Computed values

Compound; Symmetry; System; Theory; Result
Sr2Au3In6; P-62m; (11-21) face; BEEF-vdW, on RPBE's structures; "BEEF-vdW hydrogen adsorption energy E_ads 0.30 eV; BEEF-vdW oxygen adsorption energy E_ads -0.79 eV; BEEF-vdW adsorption energy of H relative to that of O 1.09 eV"
Hf3CSb; Cmcm; (010) surface; BEEF-vdW, on RPBE's structures; BEEF-vdW hydrogen adsorption energy E_ads -0.92 eV
Lu3Th; P6_3/mmc; (0001) face; BEEF-vdW, on RPBE's structures; BEEF-vdW hydrogen adsorption energy E_ads -0.88 eV
Zr2IrZn; P2_1/m; (10-1) face; BEEF-vdW, on RPBE's structures; BEEF-vdW hydrogen adsorption energy E_ads -0.48 eV
Mg2Zr2Ag; I4/mmm; (110) face; BEEF-vdW, on RPBE's structures; BEEF-vdW hydrogen adsorption energy E_ads -0.79 eV
Mo2Ge2C; P6_3/mmc; (0001) face, slab: large; BEEF-vdW, on RPBE's structures; "BEEF-vdW hydrogen adsorption energy E_ads -0.17 eV; BEEF-vdW nitrogen adsorption energy E_ads 0.05 eV; BEEF-vdW adsorption energy of H relative to that of N -0.22 eV"
LiRh2Bi; Fm-3m; (110) face; BEEF-vdW, on RPBE's structures; "BEEF-vdW hydrogen adsorption energy E_ads -0.71 eV; OOH adsorption energy (BEEF-vdW) 2.86 eV; ΔE_H* − ΔE_OOH* (BEEF-vdW) -3.57 eV"
SrPd2In; P6_3/mmc; (0001) face; BEEF-vdW, on RPBE's structures; "BEEF-vdW hydrogen adsorption energy E_ads -0.36 eV; BEEF-vdW oxygen adsorption energy E_ads -1.80 eV; BEEF-vdW adsorption energy of H relative to that of O 1.44 eV"
Nb4CoSi; P4/mcc; (211) surface; BEEF-vdW, on RPBE's structures; BEEF-vdW hydrogen adsorption energy E_ads -0.89 eV
VPt8; I4/mmm; (301) face; BEEF-vdW, on RPBE's structures; "BEEF-vdW hydrogen adsorption energy E_ads -0.27 eV; BEEF-vdW sulfur adsorption energy E_ads -1.93 eV; BEEF-vdW adsorption energy of H relative to that of S 1.66 eV"
LuPt2Ge; Pnma; (201) face, slab: large; BEEF-vdW, on RPBE's structures; "BEEF-vdW hydrogen adsorption energy E_ads -0.19 eV; OOH adsorption energy (BEEF-vdW) 1.57 eV; ΔE_H* − ΔE_OOH* (BEEF-vdW) -1.76 eV"
TaMo2Be2; P4/mbm; (110) surface; BEEF-vdW, on RPBE's structures; BEEF-vdW hydrogen adsorption energy E_ads -0.89 eV